Computed values

intermetallic WMo$_{3}$ (Cmmm), -3% uniaxial strain along [010] / DFT (PBEsol) / lattice constant a: 3.168 Å / lattice constant b: 4.304 Å / lattice constant c: 8.977 Å / density: 12.80 g/cm³ / mean distance to the nearest neighbour: 2.672 Å / shortest distance from W to its first shell of neighbours: 2.672 Å
technetium nitride (TcN) (Pm-3m), at 1.5 GPa / DFT (PBE) / lattice constant a: 4.025 Å / density: 8.548 g/cm³ / mean distance to the nearest neighbour: 2.013 Å / shortest distance from Tc to its first shell of neighbours: 2.013 Å / longest distance from Tc to its first shell of neighbours: 2.013 Å / change in volume: -0.453 %